First-principles data

Hf<sub>0.85</sub>Si<sub>0.15</sub>O<sub>0.8</sub>N<sub>0.8</sub> glass
functional: r2SCAN+rVV10
remark: a learned potential made the glass
constant-volume specific heat (harmonic approximation, 500 K): 0.315 kJ/(kg K)
constant-volume specific heat (harmonic approximation, 600 K): 0.327 kJ/(kg K)

56.2In<sub>2</sub>O<sub>3</sub>·43.8SnO<sub>2</sub> glass
functional: r2SCAN+rVV10
remark: a learned potential made the glass
constant-volume specific heat (harmonic approximation, 500 K): 0.420 kJ/(kg K)
constant-volume specific heat (harmonic approximation, 600 K): 0.432 kJ/(kg K)

Ge<sub>31</sub>Te<sub>16</sub>Se<sub>53</sub> glass
functional: r2SCAN+rVV10
remark: a learned potential made the glass
constant-volume specific heat (harmonic approximation, 500 K): 0.288 kJ/(kg K)
constant-volume specific heat (harmonic approximation, 600 K): 0.290 kJ/(kg K)

Mg<sub>0.5</sub>Si<sub>0.5</sub>O<sub>0.75</sub>N<sub>0.5</sub> glass
functional: r2SCAN+rVV10
remark: a learned potential made the glass
constant-volume specific heat (harmonic approximation, 100 K): 0.246 kJ/(kg K)
constant-volume specific heat (harmonic approximation, 150 K): 0.423 kJ/(kg K)
constant-volume specific heat (harmonic approximation, 200 K): 0.573 kJ/(kg K)
constant-volume specific heat (harmonic approximation, 250 K): 0.695 kJ/(kg K)
constant-volume specific heat (harmonic approximation, 300 K): 0.793 kJ/(kg K)
constant-volume specific heat (harmonic approximation, 400 K): 0.932 kJ/(kg K)

68.1In<sub>2</sub>O<sub>3</sub>·31.9ZnO glass
functional: r2SCAN+rVV10
remark: a learned potential made the glass
constant-volume specific heat (harmonic approximation, 500 K): 0.430 kJ/(kg K)
constant-volume specific heat (harmonic approximation, 600 K): 0.441 kJ/(kg K)

Si<sub>0.65</sub>Sr<sub>0.2</sub>B<sub>0.15</sub>O<sub>0.74</sub>N<sub>0.656</sub> glass
functional: r2SCAN+rVV10
remark: a learned potential made the glass
constant-volume specific heat (harmonic approximation, 100 K): 0.225 kJ/(kg K)
constant-volume specific heat (harmonic approximation, 150 K): 0.347 kJ/(kg K)
constant-volume specific heat (harmonic approximation, 200 K): 0.452 kJ/(kg K)
constant-volume specific heat (harmonic approximation, 250 K): 0.541 kJ/(kg K)
constant-volume specific heat (harmonic approximation, 300 K): 0.616 kJ/(kg K)
constant-volume specific heat (harmonic approximation, 400 K): 0.730 kJ/(kg K)

Fe<sub>62</sub>Ga<sub>17</sub>B<sub>21</sub> glass
functional: r2SCAN
remark: a learned potential made the glass
constant-volume specific heat (harmonic approximation, 500 K): 0.482 kJ/(kg K)
constant-volume specific heat (harmonic approximation, 600 K): 0.490 kJ/(kg K)

amorphous Ge43Si19Te38
functional: r2SCAN+rVV10
remark: a learned potential made the glass
constant-volume specific heat (harmonic approximation, 100 K): 0.194 kJ/(kg K)
constant-volume specific heat (harmonic approximation, 150 K): 0.233 kJ/(kg K)
constant-volume specific heat (harmonic approximation, 200 K): 0.254 kJ/(kg K)
constant-volume specific heat (harmonic approximation, 250 K): 0.266 kJ/(kg K)
constant-volume specific heat (harmonic approximation, 300 K): 0.274 kJ/(kg K)
constant-volume specific heat (harmonic approximation, 400 K): 0.282 kJ/(kg K)

Si<sub>0.71</sub>B<sub>0.2</sub>Al<sub>0.09</sub>O<sub>1.349</sub>N<sub>0.337</sub> glass
functional: r2SCAN+rVV10
remark: a learned potential made the glass
constant-volume specific heat (harmonic approximation, 500 K): 1.01 kJ/(kg K)
constant-volume specific heat (harmonic approximation, 600 K): 1.08 kJ/(kg K)

57HfO<sub>2</sub>·24SiO<sub>2</sub>·19MgO glass
functional: r2SCAN+rVV10
remark: a learned potential made the glass
constant-volume specific heat (harmonic approximation, 100 K): 0.139 kJ/(kg K)
constant-volume specific heat (harmonic approximation, 150 K): 0.212 kJ/(kg K)
constant-volume specific heat (harmonic approximation, 200 K): 0.271 kJ/(kg K)
constant-volume specific heat (harmonic approximation, 250 K): 0.316 kJ/(kg K)
constant-volume specific heat (harmonic approximation, 300 K): 0.351 kJ/(kg K)
constant-volume specific heat (harmonic approximation, 400 K): 0.398 kJ/(kg K)

Fe<sub>67</sub>Zr<sub>15</sub>Cu<sub>6</sub>Si<sub>12</sub> glass
functional: r2SCAN
remark: a learned potential made the glass; some cells are partly ordered
constant-volume specific heat (harmonic approximation, 100 K): 0.236 kJ/(kg K)
constant-volume specific heat (harmonic approximation, 150 K): 0.315 kJ/(kg K)
constant-volume specific heat (harmonic approximation, 200 K): 0.356 kJ/(kg K)
constant-volume specific heat (harmonic approximation, 250 K): 0.379 kJ/(kg K)
constant-volume specific heat (harmonic approximation, 300 K): 0.393 kJ/(kg K)
constant-volume specific heat (harmonic approximation, 400 K): 0.407 kJ/(kg K)

Ge<sub>9</sub>As<sub>24</sub>Sb<sub>21</sub>Se<sub>46</sub> glass
functional: r2SCAN+rVV10
remark: a learned potential made the glass
constant-volume specific heat (harmonic approximation, 500 K): 0.284 kJ/(kg K)
constant-volume specific heat (harmonic approximation, 600 K): 0.285 kJ/(kg K)

58.7In<sub>2</sub>O<sub>3</sub>·33.3HfO<sub>2</sub>·7.9SnO<sub>2</sub> glass
functional: r2SCAN+rVV10
remark: a learned potential made the glass
constant-volume specific heat (harmonic approximation, 500 K): 0.386 kJ/(kg K)
constant-volume specific heat (harmonic approximation, 600 K): 0.397 kJ/(kg K)

Ge<sub>16</sub>Sb<sub>13</sub>Se<sub>71</sub> glass
functional: r2SCAN+rVV10
remark: a learned potential made the glass
constant-volume specific heat (harmonic approximation, 100 K): 0.211 kJ/(kg K)
constant-volume specific heat (harmonic approximation, 150 K): 0.249 kJ/(kg K)
constant-volume specific heat (harmonic approximation, 200 K): 0.268 kJ/(kg K)
constant-volume specific heat (harmonic approximation, 250 K): 0.278 kJ/(kg K)
constant-volume specific heat (harmonic approximation, 300 K): 0.284 kJ/(kg K)
constant-volume specific heat (harmonic approximation, 400 K): 0.290 kJ/(kg K)

Co<sub>53</sub>Fe<sub>21</sub>B<sub>26</sub> glass
functional: r2SCAN
remark: a learned potential made the glass
constant-volume specific heat (harmonic approximation, 500 K): 0.511 kJ/(kg K)
constant-volume specific heat (harmonic approximation, 600 K): 0.521 kJ/(kg K)

48.4HfO<sub>2</sub>·41.8ZrO<sub>2</sub>·9.9Y<sub>2</sub>O<sub>3</sub> glass
functional: r2SCAN+rVV10
remark: a learned potential made the glass
constant-volume specific heat (harmonic approximation, 500 K): 0.408 kJ/(kg K)
constant-volume specific heat (harmonic approximation, 600 K): 0.421 kJ/(kg K)